crystal, space group, system, functional, ΔE vs. the undeformed cell [meV atom⁻¹], avg. in-plane stress (+ = tension) [GPa]
Ga3Al3As5Sb, P3m1, +3% biaxial strain in the (10-10) plane, GFN1-xTB (tight binding), 13.33, 2.965